First-principles data

With PBE0-D3(BJ)//ωB97X-D3(BJ), we obtain for the gas-phase ion-pair formation e⁻ + IF3 → IF2⁺ + F⁻ + e⁻ (remark: not checked against measurements) a 0 K thermochemical limit for the reaction of 9.61 eV.

With LAK on r2SCAN geometries, we obtain for an In atom (bonded to 6 O; 2.23 Å from the defect) at an O vacancy (charge 0; the missing O was bonded to 1 In and 2 Ga; nearest metals Ga at 1.3 Å, Ga at 1.6 Å, In at 2.2 Å, In at 3.4 Å and Ga at 3.4 Å) in amorphous indium gallium zinc oxide with an atomic ratio of In:Ga:Zn = 1:4:1 (remark: such values missed their lab check, which had only other elements; a learned potential made the glass) an indium-115 quadrupolar coupling C_Q of 185 MHz.

Calculations on an ordered monolayer of the sulfonic acid C4H10O3S (R-SO3H → RSO3* + ½ H2, R = butyl) on pristine Ru(0001) (3.97 molecules per nm², 1 per cell) with rev-vdW-DF2 (remark: this kind of calculation missed its lab check; such changes were mostly too negative) yield a ΔWF upon coating of -2.93 eV.

With r2SCAN+rVV10, we obtain for the band of the symmetric N-H stretch of weakly hydrogen-bonded NH2 bonded to Si (the higher in wavenumber of 2 such; 4 modes per cell) on α-cristobalite SiO2(101) slab bearing 4.9 NH2 per square nanometer of surface (1.6 nm² cell) (remark: not checked against measurements; one of several forms of this termination) an integrated IR absorption intensity per cell, polarised along the surface normal of 2.1 km/mol.

With r2SCAN+rVV10, we obtain for the reaction toluidine → C7H8N* + H* (by N-H scission; toluidine = p-toluidine) on bare W(110) surface (1.13 nm² cell) a Bader charge of the reacting N atom at the transition state of -1.19 e and a Bader charge of the reacting H atom at the transition state of 0.02 e.

With r2SCAN with HSE06 band edges, we obtain for a Mo_Al center in rhombohedral aluminium trifluoride (remark: less sure for a partly filled d or f shell; the host's gap may be too narrow) an E(+/0) - E_VBM of 4.59 eV, an E_CBM - E(+/0) of 5.92 eV, an E(0/-) - E_VBM of 9.60 eV and an E_CBM - E(0/-) of 0.92 eV.

Calculations on an O atom (bonded to 3 In and 1 Ga; 2.88 Å from the defect) at an O vacancy (charge +2; the missing O was bonded to 1 In, 1 Ga and 1 Zn; nearest metals In at 1.9 Å, Zn at 2.0 Å, Ga at 2.5 Å, Ga at 3.1 Å and Ga at 3.3 Å) in a-InGaZnO4 obtained at a quenching rate of 270 K ps⁻¹ with HSE06 on r2SCAN geometries (remark: such values missed their lab check; a learned potential made the glass) yield a C_Q(¹⁷O) of 2.51 MHz.

With PBEsol, we obtain for Al solute substituting for Mo at the 71° mixed dislocation with Burgers vector 1/2⟨111⟩ in molybdenum (Im-3m) (Burgers vector 1/2⟨111⟩, line along ⟨111⟩, glide plane (110), one defect per 8.1 Å of line) a nearest-neighbor distance of Al at the dislocation core of 2.49 Å, a net charge of Al at the dislocation core from Löwdin population analysis of -0.61 e, a distance r from the core center, most stable site of 1.3 Å and a percentage excess in Voronoi volume at its preferred site in the pristine core of -3.4 %.

With BEEF-vdW on rescaled rev-vdW-DF2 geometries, we obtain for a single Mo_Ir defect on a site 4.6 Å under the stepped (211) surface of Ir (remark: the same calculation in rev-vdW-DF2 missed its lab check on pure metals) a ΔE_sub (Mo from Mo(s), Ir to Ir(s)) of -1.06 eV.

Calculations on the gas-phase reaction Se(NCO)2 → Se(NCO) + NCO with PBE0-D3(BJ) (remark: not checked against measurements) yield an enthalpy of bond dissociation at 298 K of 249.7 kJ/mol and a ΔrS(298 K, 1 bar) of 151 J/(mol K).

Calculations on the reaction H* + H* → H2(g) (recombinative desorption) at the two atoms of one dimer (Si-H and Si-H) on otherwise clean Si(001)-2×1, strained by +1.5% in its plane (2.44 nm² cell) with r2SCAN+rVV10 (remark: not checked against measurements) yield a ΔE to the non-interacting products (reaction energy) of 2.13 eV, a reaction energy to the adsorbed products, before desorption of 2.08 eV and a desorption energy of the gas-phase product of 0.06 eV.

With HISS, we obtain for a C dangling bond (backed by three Si) with added F near the interface of Al2O3 on 4H-SiC(0001) (1.1 Å into the 4H-SiC from interface 2, the C face, (000-1), of 4H-SiC against Al2O3) (remark: one site in one model; the site was built around H, so may be tight; a lower structure may be missing; the passivant also bonds to other atoms; not checked against measurements) a dissociation energy for release of a free F atom, defect charge q = 0 in both initial and final states of 3.41 eV, a F binding energy EB w.r.t. the free atom in the p-type limit (EF at the VBM of 4H-SiC, positive means bound) of 3.41 eV, an energy cost of removing the bound F as a free atom with EF at mid-gap of 4H-SiC of 3.28 eV and a F removal energy referenced to the free atom at EF = Ev + Eg of 4H-SiC (positive if bound) of 1.44 eV.

Calculations on a Ga atom (bonded to 4 O; 3.46 Å from the defect) at an O vacancy holding one H (charge +1; as H on metal; the missing O was bonded to 2 In and 2 Zn; nearest metals Zn at 1.8 Å, Zn at 2.0 Å, In at 2.3 Å, In at 2.6 Å and Ga at 3.4 Å) in amorphous indium gallium zinc oxide with an atomic ratio of In:Ga:Zn = 2:1:1 with LAK on r2SCAN geometries (remark: such values missed their lab check; a learned potential made the glass) yield a ⁷¹Ga C_Q of 18.5 MHz.

With rev-vdW-DF2, we obtain for adsorbed SiBr2I on Si-terminated tetragonal WSi2(112) a net adsorbate charge (Bader partitioning of the electron density) of -0.28 e, a work function change upon adsorption at one adsorbate per 1.24 nm² of 0.31 eV and a harmonic ν_max of the adsorbate of 426 1/cm.

With PBEsol on r2SCAN+rVV10 geometries, we obtain for a freestanding (111)-oriented ZrO2 thin film 5 cation layers thick, cut from the ferroelectric orthorhombic Pca2_1 phase (polar axis c, with 1 HCl taken up on each face per 46 Å² cell) (remark: not checked against measurements; it may have no barrier to the lower form; sensitive to the arrangement of H; only metastable) a vacuum-level shift on going from the negatively to the positively polarised face of -2.31 eV.

With r²SCAN, we obtain for wurtzite Al0.67Sc0.33N doped with 16.7% Ga on the cation sites ((0001) film at +2% biaxial strain, one quasi-random Al24Sc16Ga8N48 cell, uniform polarization reversal through the layered hexagonal structure) a Ps along c (ΔP/2) of 100.1 μC/cm².

With optB88-vdW//rev-vdW-DF2, we obtain for Ni(EtCp)2 adsorbed on Al/Ni-terminated NiAl(110) (remark: the same calculation in rev-vdW-DF2 missed its lab check on binding energies) a harmonic ΔG_ads at 200 °C, 10 Pa of 0.35 eV, a harmonic ΔG_ads at 300 °C, 10 Pa of 0.65 eV and a harmonic ΔG_ads at 400 °C, 10 Pa of 0.95 eV.

Calculations on interstitial Na in HfSiO4 (I41/amd) with HSE06 (remark: this charge state isn't settled) yield a dNN(Na–O) at q = -1 of 1.99 Å.

With RPBE + defect scattering theory, we obtain for a Hf_i center in HfAl (Cmcm) (having pushed one Al off its site) (remark: not checked against measurements; less reliable, as a host atom has left its site; may depend on the cell's size) a Δρ0,avg/c in the dilute limit of 52.2 μΩ cm per at.%.

With r2SCAN+rVV10 with HSE06 band edges, we obtain for a Cr_Mo center in molybdenite (moly disulfide) (P6_3/mmc) (in the growth that favours it most, with chemical potentials relative to the elements of -2.66 eV for Cr and -2.97 eV for Mo) (remark: not checked against measurements) a formation energy at the VBM for charge state 0 of 0.84 eV, a formation energy at the VBM for charge state -1 of 1.95 eV and a defect formation enthalpy with the Fermi energy at midgap of 0.84 eV.

With ωB97M-V/SMD//B3LYP-D4, we obtain for the second transition state in the aqueous cleavage of the Si-O bond of Si(CH3)(OH)2-OSiH3 (a cluster model of a low-k organosilicate) by HF2⁻ with NH4⁺ (3 further explicit waters, etchant at 1 mol/L, its parts already together, associative path; at this point: Si-O breaks and H transfer) a Wiberg bond order (WBO) of the silicon–oxygen bond to the leaving group of 0.17, an IAO charge on the central Si atom of 1.85 e and a leaving-oxygen IAO charge of -0.91 e.

With r²SCAN, we obtain for an O atom (bonded to 1 In and 3 Zn; 3.99 Å from the defect) at an O vacancy (charge +2; the missing O was bonded to 1 In, 1 Ga and 1 Zn; nearest metals Ga at 1.9 Å, In at 2.1 Å, Zn at 2.3 Å, Zn at 3.2 Å and Zn at 3.3 Å) in amorphous indium gallium zinc oxide with an atomic ratio of In:Ga:Zn = 1:1:4 (remark: such values missed their lab check; a learned potential made the glass; includes a lasting rearrangement of the glass) a C_Q(¹⁷O) of 3.10 MHz and an asymmetry parameter η of the electric field gradient tensor of 0.26.

Calculations on the reaction CH2CNHCH* → CH2CNHC* + H* on Rh(111) with harmonic transition-state theory on rev-vdW-DF2 (remark: this method missed its lab check on barriers) yield a log10 k_fwd (s⁻¹) at 200 °C of 6.4, a log10 k_fwd (s⁻¹) at 300 °C of 7.6, a log10 k_fwd (s⁻¹) at 400 °C of 8.5 and a log10 of the site-normalized backward rate constant in s⁻¹ at unit coverages, 300 °C of 7.5.

Calculations on Si on C's site next to interstitial H in 4H-SiC (P63mc) (4H polytype, charge +1, on the C site with 4 Si at 1.89 Å, atom: Si with 1 H at 1.48 Å and 4 Si at 2.16 to 2.25 Å, part of the defect) with PBEsol ΔSCF on r2SCAN geometries (remark: such values missed their lab check; the frozen core may make Si's shifts 10 to 20% too large) yield a Si 2p core-level shift with respect to the site-averaged pristine bulk value of -1.21 eV.

Calculations on an MFM capacitor at V = 0 (film: Pca21 Hf0.5Zr0.5O2 (111), both electrodes: Ru (0001)) (6 cation planes thick, ordered alloy, hcp Ru strained to fit the film, abrupt single-domain model, polarization counted from cubic fluorite, with 1 O removed for each outermost cation at its top interface, polarized away from the top interface, planes counted from the interface that the polarization points away from) with r2SCAN+rVV10 (remark: not checked against measurements) yield a layer-resolved out-of-plane cation–anion polar shift (cation layer 2) of 0.20 Å, a layer-resolved out-of-plane cation–anion polar shift (cation layer 3) of 0.19 Å, a layer-resolved out-of-plane cation–anion polar shift (cation layer 4) of 0.20 Å, a layer-resolved out-of-plane cation–anion polar shift (cation layer 5) of 0.19 Å and a layer-resolved out-of-plane cation–anion polar shift (cation layer 6) of 0.24 Å.

Calculations on N_O in W(110)/m-HfO2(010)/W(110) (O excess of 5.6 nm⁻²) (1.7 Å from the electrode's outer plane at interface 1, at a site bonded to 2 Hf + 2 W, 9.4×10¹³ per cm²) with PBEsol (remark: one site in one model; not checked against measurements) yield a formation energy with EF at the electrode Fermi level, relative to N2 and O2 molecules of 2.31 eV.

With HSE06 on r2SCAN geometries, we obtain for a Zn atom (bonded to 3 O; to 4 O without the defect; 3.16 Å from the defect) at interstitial H (charge +1; as a hydroxyl; nearest metals Zn at 2.3 Å, In at 2.5 Å, Zn at 2.6 Å, In at 2.7 Å and Zn at 3.2 Å) in amorphous In-Ga-Zn oxide (In:Ga:Zn = 1:1:2) (remark: such values missed their lab check; a learned potential made the glass) a ⁶⁷Zn quadrupolar coupling constant C_Q of 55.7 MHz.

With harmonic transition-state theory on optB88-vdW//rev-vdW-DF2, we obtain for the reaction Si2H6* → SiH3SiH2* + H* on Si-terminated tetragonal MoSi2(112) precovered with 7.3 O per nm² (1.24 nm² cell) (remark: the same calculation in rev-vdW-DF2 missed its lab check on clean surfaces' barriers; the layer has a lower arrangement that the search missed; the surface itself rearranges; counts from the reactant's rearranged layer; may include a further rebuilding of the surface; a lower path may have been missed; any barrier to entering the layer is left out) a log10 γ (reaction probability per gas-phase collision with the surface, no blocking by the layer, 300 °C) of -1.8.

Calculations on a stack of MoS2, WS2 and WS2 (bottom to top) in AbA BcB CaC stacking (sites lettered from the bottom, anions in capitals, strained to a common lattice) with HSE06-D3(BJ) on r2SCAN+rVV10 geometries (remark: not checked against measurements) yield a ΔV (top vacuum − bottom vacuum) of -73.5 mV and a 2D electric polarization along the upward surface normal of -0.651 pC/m.

Calculations on dissociative electron ionisation of an isolated AlBr3(C2H4) molecule into AlBr2(C2H4)⁺, atomic bromine and 2 outgoing electrons with CCSD(T)//ωB97X-D3(BJ) (remark: not checked against measurements) yield a 0 K thermochemical limit for the reaction of 10.72 eV.

With PBEsol on HSE06 geometries, we obtain for a Ge_Hf center in hafnium zirconate (Pc) (polar orthorhombic phase, Hf and Zr in alternate (001) planes, charge +1, spin 1/2, about C1 symmetry, nucleus: Hf with 7 O at 2.09 to 2.25 Å, 3.7 Å from the atom with the most spin) (remark: the isotropic part lacks core polarization) an A_iso(¹⁷⁷Hf) of -9.25 MHz and an axial part (A∥ − A_iso)/2 of the ¹⁷⁷Hf hyperfine tensor of 0.12 MHz.

Calculations on Co_5 cluster on the clean RuO2(110) surface (lowest heaped or upright form) with PBEsol (remark: the slab's magnetism may be an artefact) yield a shortest Co-Co distance in the cluster of 2.21 Å, a shortest interatomic distance to O in the surface of 1.84 Å, a Q_Bader of the cluster of 2.04 e, a net Hirshfeld spin moment of the cluster of 9.7 Bohr magnetons and an adhesion energy of the cluster to the support, without cluster relaxation energy (positive = attractive) of 10.20 eV.